We ran transition-state theory on rev-vdW-DF2//r²SCAN+rVV10 on W(CO)6 adsorbed on a full inhibitor layer of (dimethylamino)trimethylsilane (bound by SiMe3(NMe2) + H* → SiC3H9* + C2H7N; 2.8 per nm²), less one molecule per cell, on a-SiO2 with a surface OH coverage of 4.1 per nm² (1.45 nm² slab cell, gas phase at 10 Pa) (remark: not checked against measurements; one patch of a glass that a learned potential made; the slab has a lower form; with estimated vibrations) and found that its log10 θ_eq of the intact molecule at 250 °C, neglecting reactions is -8.7.
When (cyclopentadienyl)trimethoxohafnium adsorbed on a full inhibitor layer of acetic acid (bound by AcOH + NH2* → C2H3O2* + NH3; 4.3 per nm²) on a-Si3N4 with 4.3 NH2/nm² and 4.3 NH/nm² (1.16 nm² slab cell, gas phase at 10 Pa) is calculated with transition-state theory on optB88-vdW//r²SCAN+rVV10 (remark: not checked against measurements; one patch of a glass that a learned potential made; the slab has a lower form; with estimated vibrations), the log10 θ_eq of the intact molecule at 250 °C, neglecting reactions is -11.0.
When trichloro(cyclopentadienyl)hafnium adsorbed on a full inhibitor layer of bis(dimethylamino)dimethylsilane (bound by SiMe2(NMe2)2 → SiC4H12N* + C2H6N*; 1.3 per nm²), less one molecule per cell, on clean tungsten (110) surface (1.48 nm² slab cell, gas phase at 10 Pa) is calculated with transition-state theory on r²SCAN+rVV10 (remark: not checked against measurements; the inhibitors move aside, over an unknown barrier; with estimated vibrations), the log10 θ_eq of the intact molecule at 250 °C, neglecting reactions is 0.0.